Simulation summary

Calculations on aqueous [TaO(C5H7O2)2(OH)] (distorted octahedral, singlet, ligand bound by 4 carbonyl O; ligand, in any protonation state: acetylacetonate) with B3LYP-D4/C-PCM with no outer waters yield a maximum harmonic frequency ω_max of 3798 cm⁻¹.
Calculations on the aqueous [In(CH2N5)2(OH)(H2O)3] complex (distorted octahedral, singlet, ligand bound by 2 ring N; ligand, in any protonation state: 5-aminotetrazolate) with B3LYP-D4/C-PCM with no outer waters yield a maximum harmonic frequency ω_max of 3808 cm⁻¹.
Calculations on Ce(C6H15NO3)(H2O)5³⁺ (aq) (capped square antiprismatic, doublet, ligand bound by 3 alcohol OH and 1 amine N, protonated at coordinated alcohol O ×3; ligand, in any protonation state: triethanolamine) with B3LYP-D4/C-PCM with no outer waters yield a maximum harmonic frequency ω_max of 3846 cm⁻¹.
With B3LYP-D4/C-PCM with no outer waters, we obtain for [Ru(NH3)5(H2O)2]⁴⁺ in aqueous solution (capped trigonal prismatic, singlet) a maximum harmonic frequency ω_max of 3776 cm⁻¹.